Calculated properties

According to r²SCAN+SOC, Sr2CrTaO6 (space group Fm-3m) has a mL(Cr) with spins along the c direction of -0.034 μB and a chromium orbital moment m_orb for S ∥ a of -0.034 μB.